Within r2SCAN meta-GGA, AlTaZr6C8 [Fm-3m] is found to have a bulk modulus of 233 GPa.